{"formula": "hexagonal Ru", "sg": "No. 194", "case": "impurity-diffusion jump of one hafnium atom into a neighboring ruthenium vacancy, hop length 2.7 Å, hop vector (1, 1, 0) in units of the lattice vectors a, b, c", "xc": "PBEsol", "remark": "not checked against measurements", "activation barrier for the jump [eV]": 1.06}
{"formula": "Al", "sg": "Fm-3m", "case": "jump of one solute Ag atom into a neighboring Al vacancy, 2.83 Å jump with fractional vector 0, 0.5, 0.5", "xc": "RPBE", "remark": "not checked against measurements", "activation barrier for the jump [eV]": 0.39}
{"formula": "Rh2Si", "sg": "Pnma", "case": "jump of one host Rh atom into a neighboring Rh vacancy, 2.8 Å jump with fractional vector -0.18, -0.5, -0.23, from the 4c Rh site whose nearest neighbor is Si at 2.47 Å to the 4c Rh site whose nearest neighbor is Si at 2.39 Å", "xc": "PBEsol", "remark": "not checked against measurements", "activation barrier for the jump [eV]": 1.69, "reverse migration barrier [eV]": 1.66}
{"formula": "tetragonal Al3Ti", "sg": "No. 139", "case": "exchange of a host Ti atom with a neighboring Ti vacancy, TiAl3-type (D0_22), jump distance 3.83 Å, fractional displacement (0, -1, 0)", "xc": "RPBE", "remark": "not checked against measurements; another atom leaves its site on the way", "activation barrier for the jump [eV]": 5.24}
{"formula": "cubic Ir", "sg": "No. 225", "case": "impurity-diffusion jump of one ruthenium atom into a neighboring iridium vacancy, hop length 2.72 Å, hop vector (0, 0.5, 0.5) in units of the lattice vectors a, b, c", "xc": "PBEsol", "remark": "not checked against measurements; not relaxed in its magnetic state", "activation barrier for the jump [eV]": 2.90}
{"formula": "cubic Cu", "sg": "No. 225", "case": "impurity-diffusion jump of one magnesium atom into a neighboring copper vacancy, hop length 2.53 Å, hop vector (0, 0.5, 0.5) in units of the lattice vectors a, b, c", "xc": "r²SCAN", "remark": "not checked against measurements", "activation barrier for the jump [eV]": 0.31}
{"formula": "cubic Rh", "sg": "No. 225", "case": "impurity-diffusion jump of one tin atom into a neighboring rhodium vacancy, hop length 2.69 Å, hop vector (0, 0.5, 0.5) in units of the lattice vectors a, b, c", "xc": "r²SCAN", "remark": "not checked against measurements", "activation barrier for the jump [eV]": 0.81}
{"formula": "RhSi", "sg": "Pnma", "case": "jump of one host Si atom into a neighboring Si vacancy, 3.71 Å jump with fractional vector -0.5, 0, -0.39", "xc": "r²SCAN", "remark": "not checked against measurements", "activation barrier for the jump [eV]": 2.73}
{"formula": "cubic Au", "sg": "No. 225", "case": "impurity-diffusion jump of one iron atom into a neighboring gold vacancy, hop length 2.92 Å, hop vector (0, 0.5, 0.5) in units of the lattice vectors a, b, c", "xc": "PBEsol", "remark": "not checked against measurements", "activation barrier for the jump [eV]": 0.73}
{"formula": "rhombohedral CaSi2", "sg": "No. 166", "case": "exchange of a host Si atom with a neighboring Si vacancy, Si(6c) → Si(6c) jump between equivalent sites, d = 3.87 Å, fractional displacement (0, 1, 0), site with nearest neighbor Si at 2.43 Å", "xc": "r²SCAN", "remark": "not checked against measurements; the jump passes through an intermediate minimum", "activation barrier for the jump [eV]": 1.43}
{"formula": "Al2La", "sg": "Fd-3m", "case": "jump of one host Al atom into a neighboring Al vacancy, 2.88 Å jump with fractional vector 0, 0.25, 0.25", "xc": "PBEsol", "remark": "not checked against measurements", "activation barrier for the jump [eV]": 0.86}
{"formula": "monoclinic AuAl", "sg": "No. 11", "case": "exchange of a host Al atom with a neighboring Al vacancy, hop of 2.99 Å from Al Wyckoff position 2e (closest atom Au, 2.61 Å away) to a symmetry-equivalent position, Δr = (0.16, -0.5, 0.36) in reduced coordinates of the β = 92° cell", "xc": "r²SCAN", "remark": "not checked against measurements", "activation barrier for the jump [eV]": 0.64}
{"formula": "cubic Ag", "sg": "No. 225", "case": "impurity-diffusion jump of one silicon atom into a neighboring silver vacancy, hop length 2.9 Å, hop vector (0, 0.5, 0.5) in units of the lattice vectors a, b, c", "xc": "r²SCAN", "remark": "not checked against measurements", "activation barrier for the jump [eV]": 0.37}
{"formula": "orthorhombic CaSi", "sg": "No. 63", "case": "exchange of a host Ca atom with a neighboring Ca vacancy, hop length 3.55 Å, hop vector (0, 0.28, -0.5) in units of the lattice vectors a, b, c", "xc": "r²SCAN", "remark": "not checked against measurements", "activation barrier for the jump [eV]": 1.24}
{"formula": "monoclinic Al8Mo3", "sg": "No. 12", "case": "exchange of a host Al atom with a neighboring Al vacancy, Al(4i, NN Al at 2.65 Å) → Al(4i, NN Al at 2.68 Å), jump distance 2.69 Å, fractional displacement (0.04, -0.5, -0.19), cell angle β = 101°", "xc": "RPBE", "remark": "not checked against measurements", "activation barrier for the jump [eV]": 0.46, "reverse migration barrier [eV]": 0.61}
{"formula": "cubic NiAl", "sg": "No. 221", "case": "exchange of a host Al atom with a neighboring Al vacancy, hop length 2.86 Å, hop vector (1, 0, 0) in units of the lattice vectors a, b, c", "xc": "r²SCAN", "remark": "not checked against measurements", "activation barrier for the jump [eV]": 1.55}
{"formula": "orthorhombic ZrAl", "sg": "No. 63", "case": "exchange of a host Zr atom with a neighboring Zr vacancy, hop length 3.37 Å, hop vector (1, 0, 0) in units of the lattice vectors a, b, c", "xc": "PBEsol", "remark": "not checked against measurements", "activation barrier for the jump [eV]": 2.36}
{"formula": "orthorhombic Cu3Al", "sg": "No. 59", "case": "exchange of a host Al atom with a neighboring Al vacancy, migration vector (-1, 0, 0) in lattice coordinates, length 4.19 Å, a < b setting", "xc": "RPBE", "remark": "not checked against measurements", "activation barrier for the jump [eV]": 3.52}
{"formula": "monoclinic CuAl", "sg": "No. 12", "case": "exchange of a host Cu atom with a neighboring Cu vacancy, initial site Cu 2a, final site Cu 4i (dNN = 2.49 Å, to Al), jump distance 2.54 Å, jump vector [0.11, 0, -0.23] in crystal coordinates, unit cell with β = 125°", "xc": "RPBE", "remark": "not checked against measurements", "activation barrier for the jump [eV]": 0.94, "reverse migration barrier [eV]": 0.68}
{"formula": "cubic Nb", "sg": "No. 229", "case": "impurity-diffusion jump of one antimony atom into a neighboring niobium vacancy, hop length 2.86 Å, hop vector (0.5, 0.5, 0.5) in units of the lattice vectors a, b, c", "xc": "r²SCAN", "remark": "not checked against measurements", "activation barrier for the jump [eV]": 0.88}
{"formula": "cubic PtAl", "sg": "No. 198", "case": "exchange of a host Pt atom with a neighboring Pt vacancy, hop length 3.02 Å, hop vector (0.19, -0.31, 0.5) in units of the lattice vectors a, b, c", "xc": "RPBE", "remark": "not checked against measurements", "activation barrier for the jump [eV]": 2.08}
{"formula": "orthorhombic PtSi", "sg": "No. 62", "case": "exchange of a host Si atom with a neighboring Si vacancy, hop length 3.56 Å, hop vector (0.14, -0.5, -0.5) in units of the lattice vectors a, b, c", "xc": "r²SCAN", "remark": "not checked against measurements; the crystal distorts easily, so it may depend on the cell", "activation barrier for the jump [eV]": 1.46}
{"formula": "HfAl", "sg": "Cmcm", "case": "jump of one host Al atom into a neighboring Al vacancy, 4.18 Å jump with fractional vector 1, 0.14, 0.5", "xc": "PBEsol", "remark": "not checked against measurements; another atom leaves its site on the way", "activation barrier for the jump [eV]": 4.77}
{"formula": "NbSi2", "sg": "P6222", "case": "jump of one host Nb atom into a neighboring Nb vacancy, 3.25 Å jump with fractional vector 0.5, 0, -0.33", "xc": "PBEsol", "remark": "not checked against measurements", "activation barrier for the jump [eV]": 4.82}
{"formula": "cubic OsSi", "sg": "No. 221", "case": "exchange of a host Os atom with a neighboring Os vacancy, hop length 2.94 Å, hop vector (1, 0, 0) in units of the lattice vectors a, b, c", "xc": "r²SCAN", "remark": "not checked against measurements", "activation barrier for the jump [eV]": 4.58}
{"formula": "orthorhombic Ni5Al3", "sg": "No. 65", "case": "exchange of a host Al atom with a neighboring Al vacancy, 3.28 Å hop between equivalent Al 4j sites, jump vector (0, -0.44, 0) in fractional coordinates, a < b", "xc": "RPBE", "remark": "not checked against measurements", "activation barrier for the jump [eV]": 2.75}
{"formula": "orthorhombic ZrSi2", "sg": "No. 63", "case": "exchange of a host Si atom with a neighboring Si vacancy, Si(4c) → Si(4c) jump between equivalent sites, d = 2.6 Å, fractional displacement (-0.5, 0, -0.5), site with nearest neighbor Si at 2.60 Å", "xc": "r²SCAN", "remark": "not checked against measurements", "activation barrier for the jump [eV]": 0.90}
{"formula": "Mo", "sg": "Im-3m", "case": "jump of one solute Ag atom into a neighboring Mo vacancy, 2.73 Å jump with fractional vector 0.5, 0.5, 0.5", "xc": "r²SCAN", "remark": "not checked against measurements", "activation barrier for the jump [eV]": 0.67}
{"formula": "orthorhombic Al2Ti", "sg": "No. 65", "case": "exchange of a host Al atom with a neighboring Al vacancy, migration between Al sites from Wyckoff position 2d to 4j, jump length 2.86 Å, vector (0.5, -0.17, 0) in lattice coordinates, a < b setting", "xc": "r²SCAN", "remark": "not checked against measurements", "activation barrier for the jump [eV]": 1.12, "reverse migration barrier [eV]": 1.68}
{"formula": "LuSi", "sg": "Cmcm", "case": "jump of one host Lu atom into a neighboring Lu vacancy, 3.43 Å jump with fractional vector 0, -0.28, -0.5", "xc": "PBEsol", "remark": "not checked against measurements", "activation barrier for the jump [eV]": 2.98}
{"formula": "orthorhombic Al6Re", "sg": "No. 63", "case": "exchange of a host Al atom with a neighboring Al vacancy, Al(8g) → equivalent site, jump length 2.74 Å, fractional displacement (-0.36, 0, 0)", "xc": "PBEsol", "remark": "not checked against measurements", "activation barrier for the jump [eV]": 0.57}
{"formula": "Zr4Al3", "sg": "P6/mmm", "case": "jump of one host Zr atom into a neighboring Zr vacancy, 2.8 Å jump with fractional vector 0, 0, -0.52, from the 2e Zr site to an equivalent one", "xc": "r²SCAN", "remark": "not checked against measurements; not relaxed in its magnetic state", "activation barrier for the jump [eV]": 0.36}